Relaxed structures from a DFT study of the reaction MoCl4* → MoCl3* + Cl* on Si-terminated tetragonal MoSi2(112) precovered with 8.1 Cl per nm²

They can include metastable forms and reference structures, such as a clean host or a free molecule. Learned potentials proposed many of the starting structures, and made any amorphous part.

A slab (Cl10Mo24Si60), relaxed in rev-vdW-DF2 with the first 48 atoms held:
94
Lattice="12.8556 0 0 -3.222 9.6417 0 0 0 25" pbc="T T F"
Si 3.178 3.18 6
Si 9.606 3.18 6
Si -0.039 6.394 6
Si 6.389 6.394 6
Si 3.172 9.608 6
Si 9.6 9.608 6
Si 5.609 2.397 6.673
Si 12.036 2.397 6.673
Si 2.392 5.611 6.673
Si 8.82 5.611 6.673
Si -0.825 8.825 6.673
Si 5.603 8.825 6.673
Mo 1.581 1.583 7.321
Mo 8.009 1.583 7.321
Mo 4.793 4.797 7.321
Mo 11.22 4.797 7.321
Mo 1.576 8.011 7.321
Mo 8.004 8.011 7.321
Si 3.982 0.769 7.968
Si 10.41 0.769 7.968
Si 0.765 3.983 7.968
Si 7.193 3.983 7.968
Si 3.977 7.197 7.968
Si 10.404 7.197 7.968
Si 3.196 3.199 8.641
Si 9.624 3.199 8.641
Si -0.02 6.413 8.641
Si 6.407 6.413 8.641
Si 3.191 9.627 8.641
Si 9.619 9.627 8.641
Mo 5.597 2.385 9.289
Mo 12.024 2.385 9.289
Mo 2.38 5.599 9.289
Mo 8.808 5.599 9.289
Mo -0.836 8.813 9.289
Mo 5.591 8.813 9.289
Si 1.57 1.571 9.937
Si 7.997 1.571 9.937
Si 4.781 4.785 9.937
Si 11.209 4.785 9.937
Si 1.564 7.999 9.937
Si 7.992 7.999 9.937
Si 4 0.787 10.609
Si 10.428 0.787 10.609
Si 0.784 4.001 10.609
Si 7.212 4.001 10.609
Si 3.995 7.215 10.609
Si 10.423 7.215 10.609
Mo 3.17 9.62 11.228
Mo 3.197 3.181 11.278
Mo 9.618 3.195 11.252
Mo -0.034 6.418 11.268
Mo 6.402 6.391 11.267
Mo 9.623 9.604 11.257
Si -0.785 2.377 11.858
Si 5.55 2.45 11.868
Si 2.417 5.601 11.874
Si 8.816 5.624 11.863
Si -0.839 8.836 11.884
Si 5.572 8.795 12.029
Si 8.159 1.515 12.528
Si 1.616 8.028 12.574
Si 8.012 8.037 12.607
Si 1.618 1.553 12.738
Si 11.234 4.804 12.677
Si 4.836 4.797 12.803
Mo 0.776 4.01 13.105
Mo 4.053 0.737 13.223
Mo 10.504 0.824 13.155
Mo 7.274 4.012 13.189
Mo 3.961 7.22 13.201
Mo 10.428 7.201 13.235
Si -0.025 0.079 13.847
Si 9.704 3.103 13.781
Si 3.089 3.41 13.846
Si -0.022 6.276 13.849
Si 6.645 6.352 13.787
Si 6.351 1.705 13.977
Si -0.645 2.449 14.486
Si 9.239 5.305 14.454
Si 2.386 5.709 14.542
Si -0.344 8.531 14.451
Si 2.89 9.102 14.484
Si 5.373 7.763 15.137
Cl 9.605 0.035 15.436
Cl 3.486 1.996 15.448
Cl 9.489 8.27 15.479
Cl 6.628 3.176 15.588
Cl 9.214 5.253 16.544
Cl -0.413 8.555 16.538
Cl -0.722 2.375 16.574
Cl 2.238 5.499 16.617
Cl 2.82 9.204 16.594
Cl 5.491 7.018 17.056
